crystal; case; functional; remark; segregation energy at the most stable site, relative to a substitutional site in bulk Al3Sc (negative = favorable segregation) [eV]
Ta substituting for Al at the Σ5 (310)[001] symmetric tilt grain boundary in L1_2-Al3Sc; one solute per 1.06 nm² of boundary area; RPBE; not checked against measurements; -1.33